formula	symmetry	method	electronic DOS in a window of about ±0.4 eV centered on the Fermi energy [states/eV per atom]	spin polarisation in the vicinity of the Fermi level [%]	maximum site-projected spin moment [Bohr magnetons]
VSn3S7Se	No. 156	TM	0.307	74.07	1.411